When TlAg₂PdF₈ (space group Cmmm) is calculated with r2SCAN meta-GGA, the electron density of states mass is 2.5 m_e, the effective density of conduction states at 300 K is 9.6e+19 per cm³, the distance to the next conduction band of its spin is 0.35 eV, the hole mass is 3.2 m_e, the hole density of states mass is 6.8 m_e and the effective density of valence states at 300 K is 4.5e+20 per cm³. When CsMn₂PuBr₈ (space group R3̄) is calculated with r2SCAN+U+rVV10, the electron density of states mass is 23 m_e, the effective density of conduction states at 300 K is 2.8e+21 per cm³, the distance to the next conduction band of its spin is 0.01 eV, the hole density of states mass is 20 m_e, the effective density of valence states at 300 K is 2.3e+21 per cm³ and the distance to the next valence band of its spin is 0.20 eV. We ran r2SCAN meta-GGA on HfZr2Ni4Sb4 (space group I-42m) and found that its electron density of states mass is 2.1 m_e, its effective density of conduction states at 300 K is 7.6e+19 per cm³, its distance to the next conduction band is 0.00 eV, its hole mass is 0.80 m_e, its hole density of states mass is 2.7 m_e and its effective density of valence states at 300 K is 1.1e+20 per cm³. We ran r2SCAN meta-GGA on Ag₃RhF₆ (space group C2/m) and found that its electron density of states mass is 0.60 m_e, its effective density of conduction states at 300 K is 1.2e+19 per cm³, its distance to the next conduction band is 1.53 eV, its hole mass is 4.8 m_e, its hole density of states mass is 7.0 m_e and its effective density of valence states at 300 K is 4.7e+20 per cm³. When Mn₅Si₃O₁₂ (space group I4₁/a) is calculated with r2SCAN+U, the electron density of states mass is 4.5 m_e, the effective density of conduction states at 300 K is 2.4e+20 per cm³, the distance to the next conduction band of its spin is 0.00 eV, the distance to the conduction bottom of the other spin is 1.83 eV, the hole mass is 18 m_e and the hole density of states mass is 6.1 m_e. When C₁₁H₈Cl₂CuN₂O (space group P1̄) is calculated with r2SCAN+rVV10, the electron density of states mass is 6.4 m_e, the effective density of conduction states at 300 K is 4.1e+20 per cm³, the distance to the next conduction band of its spin is 0.00 eV, the distance to the conduction bottom of the other spin is 0.19 eV, the hole mass is 9.4 m_e and the hole density of states mass is 6.8 m_e. We ran r2SCAN+rVV10 on Rb₂Sc₂ZrS₆ (space group C2/m) and found that its electron density of states mass is 1.9 m_e, its effective density of conduction states at 300 K is 6.6e+19 per cm³, its distance to the next conduction band is 0.25 eV, its hole mass is 0.70 m_e, its hole density of states mass is 1.9 m_e and its effective density of valence states at 300 K is 6.5e+19 per cm³. When BaMnBiF (space group P4/nmm) is calculated with r2SCAN+rVV10, the electron density of states mass is 2.9 m_e, the effective density of conduction states at 300 K is 1.3e+20 per cm³, the distance to the next conduction band of its spin is 0.00 eV, the hole mass is 0.52 m_e, the hole density of states mass is 3.1 m_e and the effective density of valence states at 300 K is 1.4e+20 per cm³. We ran r2SCAN+rVV10 on PaZrI₆ (space group P3̄1m) and found that its electron density of states mass is 6.0 m_e, its effective density of conduction states at 300 K is 3.6e+20 per cm³, its distance to the next conduction band of its spin is 0.00 eV, its hole mass is 7.7 m_e, its hole density of states mass is 12 m_e and its effective density of valence states at 300 K is 1e+21 per cm³. We ran r2SCAN meta-GGA on Li₆OsO₆ (space group R3̄) and found that its electron density of states mass is 7.4 m_e, its effective density of conduction states at 300 K is 5e+20 per cm³, its distance to the next conduction band of its spin is 0.58 eV, its hole mass is 6.7 m_e, its hole density of states mass is 8.4 m_e and its effective density of valence states at 300 K is 6.1e+20 per cm³. When NiPdF₅ (space group P1̄) is calculated with r2SCAN+U, the electron density of states mass is 3.5 m_e, the effective density of conduction states at 300 K is 1.6e+20 per cm³, the distance to the next conduction band of its spin is 0.33 eV, the distance to the conduction bottom of the other spin is 0.16 eV, the hole mass is 0.83 m_e and the hole density of states mass is 4.6 m_e. When SbO(PO₄) (space group C2/c) is calculated with r2SCAN meta-GGA, the electron density of states mass is 0.64 m_e, the effective density of conduction states at 300 K is 1.3e+19 per cm³, the distance to the next conduction band is 2.45 eV, the hole mass is 4.7 m_e, the hole density of states mass is 5.6 m_e and the effective density of valence states at 300 K is 3.3e+20 per cm³. When orthorhombic Bi₅O₇I is calculated with r2SCAN+rVV10, the electron density of states mass is 1.4 m_e, the effective density of conduction states at 300 K is 4e+19 per cm³, the distance to the next conduction band is 0.00 eV, the hole mass is 1.7 m_e, the hole density of states mass is 2.3 m_e and the effective density of valence states at 300 K is 8.8e+19 per cm³. We ran r2SCAN meta-GGA on HgRu₂O₆ (space group P3̄1m) and found that its electron density of states mass is 7.4 m_e, its effective density of conduction states at 300 K is 5e+20 per cm³, its distance to the next conduction band of its spin is 0.00 eV, its hole mass is 1.2 m_e, its hole density of states mass is 1.8 m_e and its effective density of valence states at 300 K is 6.1e+19 per cm³. We ran r2SCAN meta-GGA on TlHgAs₃S₆ (space group P2₁/c) and found that its electron density of states mass is 1.2 m_e, its effective density of conduction states at 300 K is 3.1e+19 per cm³, its distance to the next conduction band is 0.00 eV, its hole mass is 2.3 m_e, its hole density of states mass is 1.8 m_e and its effective density of valence states at 300 K is 6.2e+19 per cm³. When Tb3OsO7 (space group Cmcm) is calculated with r2SCAN meta-GGA, the electron density of states mass is 3.4 m_e, the effective density of conduction states at 300 K is 1.6e+20 per cm³, the distance to the next conduction band of its spin is 0.00 eV, the hole mass is 10 m_e, the hole density of states mass is 12 m_e and the effective density of valence states at 300 K is 1.1e+21 per cm³. When Ag7Zr6F31 (space group R-3) is calculated with r2SCAN meta-GGA, the electron density of states mass is 0.77 m_e, the effective density of conduction states at 300 K is 1.7e+19 per cm³, the distance to the next conduction band is 0.51 eV, the hole density of states mass is 28 m_e, the effective density of valence states at 300 K is 3.7e+21 per cm³ and the distance to the next valence band is 0.00 eV. We ran r2SCAN meta-GGA on K2Al2O(PO4)2 (space group P-1) and found that its electron density of states mass is 0.52 m_e, its effective density of conduction states at 300 K is 9.3e+18 per cm³, its distance to the next conduction band is 2.47 eV, its hole mass is 5.4 m_e, its hole density of states mass is 4.9 m_e and its effective density of valence states at 300 K is 2.7e+20 per cm³. When Ag₂CdSnTe₄ (space group I4̄2m) is calculated with r2SCAN+rVV10, the electron density of states mass is 0.040 m_e, the effective density of conduction states at 300 K is 2e+17 per cm³, the distance to the next conduction band is 1.65 eV, the hole mass is 0.44 m_e, the hole density of states mass is 0.99 m_e and the effective density of valence states at 300 K is 2.5e+19 per cm³. We ran r2SCAN+rVV10 on Ag5GaCl8 (space group I-4) and found that its electron density of states mass is 0.49 m_e, its effective density of conduction states at 300 K is 8.6e+18 per cm³, its distance to the next conduction band is 1.17 eV, its hole mass is 2.2 m_e, its hole density of states mass is 2.6 m_e and its effective density of valence states at 300 K is 1e+20 per cm³. When C13H16N4OS (space group P-1) is calculated with r2SCAN+rVV10, the electron density of states mass is 7.6 m_e, the effective density of conduction states at 300 K is 5.3e+20 per cm³, the distance to the next conduction band is 0.12 eV, the hole mass is 39 m_e, the hole density of states mass is 15 m_e and the effective density of valence states at 300 K is 1.5e+21 per cm³. We ran r2SCAN meta-GGA on BaCuInS₃ (space group Cmcm) and found that its electron density of states mass is 0.29 m_e, its effective density of conduction states at 300 K is 3.9e+18 per cm³, its distance to the next conduction band is 1.14 eV, its hole mass is 2.0 m_e, its hole density of states mass is 3.8 m_e and its effective density of valence states at 300 K is 1.9e+20 per cm³. We ran r2SCAN+rVV10 on K₄BaV₂S₈ (space group Ibam) and found that its electron density of states mass is 4.9 m_e, its effective density of conduction states at 300 K is 2.7e+20 per cm³, its distance to the next conduction band is 0.01 eV, its hole mass is 2.0 m_e, its hole density of states mass is 3.7 m_e and its effective density of valence states at 300 K is 1.8e+20 per cm³. When C₁₆H₁₄N₂O₄Pb (space group C2/c) is calculated with r2SCAN+rVV10, the electron density of states mass is 9.4 m_e, the effective density of conduction states at 300 K is 7.2e+20 per cm³, the distance to the next conduction band is 0.00 eV, the hole mass is 4.7 m_e, the hole density of states mass is 5.5 m_e and the effective density of valence states at 300 K is 3.3e+20 per cm³.